Calculations on MoZn2SrN4 in Pc with DFT-r2SCAN yield a net spin moment of 0.0 μB per atom.

Calculations on BeCd2Te3 in P6_1 with r2SCAN+rVV10 yield a net spin moment of 0.0 μB per atom.

With DFT-r2SCAN, we obtain for WNF in Pbam a net spin moment of 0.0 μB per atom.

Calculations on Al5PdRh3Fe in P4mm with DFT-r2SCAN yield a net spin moment of 0.0 μB per atom.

With DFT-r2SCAN, we obtain for Ir2Ba3O9 in R-3m a net spin moment of 0.0 μB per atom.

Calculations on CaLi4SeI4 in I4/mmm with DFT-r2SCAN yield a net spin moment of 0.0 μB per atom.

With DFT-r2SCAN, we obtain for Ti3B2 in Cmcm a net spin moment of 0.0 μB per atom.

Calculations on ZnCu2Si4CO12F2 in P-1 with r2SCAN+U+rVV10 (remark: the magnetic order is undecided) yield a net spin moment of 0.1 μB per atom.